{"formula": "free-standing (112) slab of tetragonal (P42/nmc) ZrO2 with 8 cation layers", "case": "hkl for a 3.6 × 3.6 × 5.2 Å cell, ε_biax = +1.5%, bare", "xc": "r2SCAN+rVV10", "remark": "not checked against measurements", "energy of the equally strained parent crystal relative to the unstrained bulk monoclinic (P21/c) phase [meV per cation]": 74.5}
{"formula": "free-standing (100) slab of tetragonal (P42/nmc) HfO2 with 8 cation layers", "case": "hkl for a 3.6 × 3.6 × 5.2 Å cell, ε_biax = +3%, bare", "xc": "HSE06 on r2SCAN+rVV10 geometries", "remark": "not checked against measurements", "energy of the equally strained parent crystal relative to the unstrained bulk monoclinic (P21/c) phase [meV per cation]": 198.2}
{"formula": "a free-standing (001) film of 6 cation layers cut from polar orthorhombic (Pca21) Hf0.5Zr0.5O2", "case": "polar axis c, Hf and Zr in alternate planes, at -3% biaxial strain, bare, faces named by its polarization as cut", "xc": "LDA on r2SCAN+rVV10 geometries", "remark": "not checked against measurements", "energy of the equally strained parent crystal relative to the unstrained bulk monoclinic (P21/c) phase [meV per cation]": 86.9}